{"compound": "monoclinic HfO2", "system": "Si–O complex (Si_Hf–O_i), charge +1, spin 1/2, about C1 symmetry, nucleus: Hf with 7 O at 2.05 to 2.21 Å, 2.98 Å from the atom with the most spin", "method": "DFT-HSE06", "remark": "the isotropic part lacks core polarization", "¹⁷⁷Hf isotropic hyperfine parameter a_iso [MHz]": 7.37, "axial part (A∥ − A_iso)/2 of the ¹⁷⁷Hf hyperfine tensor [MHz]": 1.70}